Computed values

TaRu16Si15 (space group Fm-3m) | r2SCAN | Ru d-band centre (occupied states only) -3.89 eV